DFT results

We ran MACE-MPA-0 (machine-learned potential) on Sc₃InO₆ (Pc, #7) and found that its E_form is -3.14 eV/atom.
Measurements on NaCl (Fm-3m) find a formation enthalpy of -411 kJ/mol, or -2.13 eV/atom (298 K, bomb calorimetry). We ran DFT-r2SCAN on rock-salt sodium chloride (Fm3̄m, #225) (remark: doubtful: it includes the strain energy of another functional's geometry) and found that its E_form is -2.09 eV/atom.
We ran DFT-PBE on copper mercury iodide (P4̄2m, #111) and found that its E_form is -0.34 eV/atom.
When SnGeSeTe (R3m, #160) is calculated with DFT (LDA), the E_form is -0.22 eV/atom.
We ran optB86b-vdW on Hf₄ZrN₅ (I4/mmm, #139) and found that its E_form is -1.98 eV/atom.
We ran PET-OMAD-S (machine-learned potential) on ScAl₄InN₆ (Cm, #8) and found that its E_form is -1.11 eV/atom.
We ran SevenNet-l3i5 (machine-learned potential) on In2AsSb (P3m1) and found that its E_form is -0.16 eV/atom.
When Cd₃HgZnTe₅ (Cm, #8) is calculated with DFT-PBEsol, the E_form is -0.33 eV/atom.